Computed values

ULa2O6 [P-3m1]
functional: HSE06
remark: doubtful: it includes the strain energy of another functional's geometry
formation energy: -3.55 eV atom⁻¹

GaYI [#164]
functional: RPA@r2SCAN
formation energy: -1.29 eV atom⁻¹

Ni₃CuFe [#44]
functional: PBEsol
formation energy: -0.01 eV atom⁻¹

Pt₃MoS₈ [#12]
functional: rVV10
remark: not the ground state
formation energy: -0.46 eV atom⁻¹